Simulation summary

[r²SCAN] ordered In0.5Ga0.5Se, 2D form, in the InGaS2 lattice: avg. NN distance r_NN = 2.519 Å, geometric thickness (center to center of the outermost atoms) = 5.227 Å, ⟨d⟩ from the Se site to its 3 NNs = 2.519 Å
[GGA-PBE] Ca-Ga compound CaGa4 (No. 139), in the NaGa4 lattice: avg. NN distance r_NN = 2.749 Å, ⟨d⟩ from the Ca site to its 16 NNs = 3.429 Å
[r²SCAN] Ga6PAs5 (No. 156), +2.4% biaxial strain parallel to (10-10), zero out-of-plane strain: avg. NN distance r_NN = 2.454 Å, shortest As–neighbor distance in the first coordination shell = 2.464 Å, d_max from As to its first coordination shell = 2.515 Å
[GGA-PBE] In2GaSb3 (I-4m2), +3% biaxial strain in the (001) plane, other dimensions held: avg. NN distance r_NN = 2.852 Å, shortest In–neighbor distance in the first coordination shell = 2.907 Å, d_max from In to its first coordination shell = 2.910 Å
[rev-vdW-DF2] copper iron iodide CuFeI4 (No. 8), -4.5% biaxial strain parallel to (001), zero out-of-plane strain: avg. NN distance r_NN = 2.698 Å, shortest I–neighbor distance in the first coordination shell = 2.652 Å, d_max from I to its first coordination shell = 2.775 Å
[PBE+D3(BJ)] TaMoS2Te2 (P3m1), +2.4% biaxial strain in the (0001) plane, other dimensions held: avg. NN distance r_NN = 2.563 Å, shortest Mo–neighbor distance in the first coordination shell = 2.452 Å, d_max from Mo to its first coordination shell = 2.735 Å
[r²SCAN] Ta2O5 (Pmm2), +1.5% shear strain between [001] and [100]: avg. NN distance r_NN = 1.933 Å, shortest O–neighbor distance in the first coordination shell = 1.917 Å, d_max from O to its first coordination shell = 2.144 Å
[GGA-PBE] CdZnF4 (I41/a), on the lattice of CaZnF4: avg. NN distance r_NN = 2.029 Å, ⟨d⟩ from the Cd site to its 8 NNs = 2.387 Å
[GGA-PBEsol] Cr5FeSe3Te3 (No. 156), -1.5% biaxial strain parallel to (0001), zero out-of-plane strain: avg. NN distance r_NN = 2.582 Å, shortest Se–neighbor distance in the first coordination shell = 2.468 Å, d_max from Se to its first coordination shell = 2.599 Å
[r²SCAN] TlGaS2 (I4/mcm), on the lattice of TlGaSe2: avg. NN distance r_NN = 2.560 Å, ⟨d⟩ from the S site to its 2 NNs = 2.337 Å
[GGA-PBEsol] cubic LaAlO3, uniaxial ε_[110] = +3%, ε_⊥ = 0: avg. NN distance r_NN = 2.053 Å, shortest La–neighbor distance in the first coordination shell = 2.667 Å, d_max from La to its first coordination shell = 2.747 Å
[r²SCAN] Rb2AgInCl6 double perovskite, -1.5% biaxial strain parallel to (001), zero out-of-plane strain: avg. NN distance r_NN = 2.743 Å, shortest Rb–neighbor distance in the first coordination shell = 3.625 Å, d_max from Rb to its first coordination shell = 3.652 Å
[LDA] ordered In0.375Ga0.625Se, 2D form, in-plane ε_xx = ε_yy = +2%: avg. NN distance r_NN = 2.483 Å, geometric thickness (center to center of the outermost atoms) = 5.166 Å, shortest In–neighbor distance in the first coordination shell = 2.554 Å, d_max from In to its first coordination shell = 2.708 Å
[GGA-PBE] ordered Hf0.4Ti0.6C (No. 166), +1% biaxial strain parallel to (0001), zero out-of-plane strain: avg. NN distance r_NN = 2.242 Å, shortest C–neighbor distance in the first coordination shell = 2.218 Å, d_max from C to its first coordination shell = 2.297 Å
[GGA-PBEsol] GaAl2N3 (Cmc21), -2.4% biaxial strain in the (001) plane, other dimensions held: avg. NN distance r_NN = 1.866 Å, shortest Ga–neighbor distance in the first coordination shell = 1.906 Å, d_max from Ga to its first coordination shell = 1.929 Å
[GGA-PBEsol] Ni-Fe compound Ni3Fe (No. 166), +3% biaxial strain parallel to (0001), zero out-of-plane strain: avg. NN distance r_NN = 2.488 Å, shortest Fe–neighbor distance in the first coordination shell = 2.487 Å, d_max from Fe to its first coordination shell = 2.532 Å